First-principles data

Compound & Space group & Functional & Remark & Result & measured \\
\hline
Cu2RuO3 & C2/m & r²SCAN & the magnetic order is undecided & highest magnetic moment on any atom 0.92 Bohr magnetons; net magnetization 0.17 T; absolute DOS spin polarization at E_F 29 %; E(lowest non-FM order) − E(FM) -9 meV per magnetic atom & - \\
SrRu2O4 & I41 & r²SCAN & - & highest magnetic moment on any atom 1.07 Bohr magnetons; net magnetization 0.00 T; E(lowest non-FM order) − E(FM) -85 meV per magnetic atom & - \\
monoclinic KV4O8(PO4)·4H2O & P2/c & r2SCAN+U & - & highest magnetic moment on any atom 0.67 Bohr magnetons; net magnetization 0.00 T; E(lowest non-FM order) − E(FM) -12 meV per magnetic atom & - \\
monoclinic Co2La2S5 & P21/c & r2SCAN+rVV10 & the magnetic order is undecided & highest magnetic moment on any atom 2.15 Bohr magnetons; net magnetization 0.00 T; absolute DOS spin polarization at E_F 0.00 %; E(lowest non-FM order) − E(FM) -93 meV per magnetic atom & - \\
orthorhombic Fe4N & Cmce & r²SCAN & - & highest magnetic moment on any atom 3.12 Bohr magnetons; net magnetization 2.32 T; absolute DOS spin polarization at E_F 59 %; E(lowest non-FM order) − E(FM) 34 meV per magnetic atom & Fe4N (Pm-3m): ordered moment 3 μB (for Fe, corner site, approximate); Fe4N (γ', Pm-3m): saturation magnetisation 1.759 T (bulk) \\
monoclinic Ba2CoN2Ni & C2/m & r²SCAN & - & highest magnetic moment on any atom 1.59 Bohr magnetons; net magnetization 0.00 T; absolute DOS spin polarization at E_F 0.00 %; E(lowest non-FM order) − E(FM) -7 meV per magnetic atom & - \\
monoclinic CrF8NaSr2 & P21/c & r2SCAN+U & the magnetic order is undecided & highest magnetic moment on any atom 2.39 Bohr magnetons; net magnetization 0.21 T; E(lowest non-FM order) − E(FM) 0.0 meV per magnetic atom & - \\
triclinic Ag4O5Ru & P-1 & HSE06 & - & highest magnetic moment on any atom 1.41 Bohr magnetons; net magnetization 0.00 T; E(lowest non-FM order) − E(FM) -39 meV per magnetic atom & - \\
orthorhombic As3Au5Fe2 & Fmmm & r2SCAN+rVV10 & - & highest magnetic moment on any atom 2.98 Bohr magnetons; net magnetization 0.00 T; absolute DOS spin polarization at E_F 0.00 %; E(lowest non-FM order) − E(FM) -88 meV per magnetic atom & - \\
tetragonal Be8CoFe2Mn & P-4m2 & r²SCAN & - & highest magnetic moment on any atom 2.71 Bohr magnetons; net magnetization 0.94 T; absolute DOS spin polarization at E_F 28 %; E(lowest non-FM order) − E(FM) 63 meV per magnetic atom & - \\
Zr3Mn2GaN & Fd-3m & r²SCAN & - & highest magnetic moment on any atom 3.55 Bohr magnetons; net magnetization 0.00 T; absolute DOS spin polarization at E_F 0.00 %; E(lowest non-FM order) − E(FM) -92 meV per magnetic atom & - \\
tetragonal La6NV & P4/nmm & r²SCAN & - & highest magnetic moment on any atom 2.30 Bohr magnetons; net magnetization 0.00 T; absolute DOS spin polarization at E_F 0.00 %; E(lowest non-FM order) − E(FM) -240 meV per magnetic atom & - \\